DFT results

1. AgCdAuGeTe₄ (No. 82), temperature: 300, bands: hse06: Boltzmann transport with scattering in proportion to the density of states (r2SCAN's bands fitted to HSE06's, with spin-orbit coupling) Seebeck coefficient without doping at 300 K, with scattering in proportion to the density of states -116 μV/K
2. Ba₃GeO (No. 221), temperature: 300, bands: hse06: Boltzmann transport with scattering in proportion to the density of states (r2SCAN's bands fitted to HSE06's, with spin-orbit coupling) Seebeck coefficient without doping at 300 K, with scattering in proportion to the density of states 54 μV/K
3. HfTeSe (No. 10), temperature: 300, bands: hse06: Boltzmann transport with scattering in proportion to the density of states (r2SCAN's bands fitted to HSE06's, with spin-orbit coupling) Seebeck coefficient without doping at 300 K, with scattering in proportion to the density of states 71 μV/K
4. TiMoTeSeS2 (P-3m1), temperature: 300, bands: hse06: Boltzmann transport with scattering in proportion to the density of states (r2SCAN's bands fitted to HSE06's, with spin-orbit coupling) Seebeck coefficient without doping at 300 K, with scattering in proportion to the density of states -7 μV/K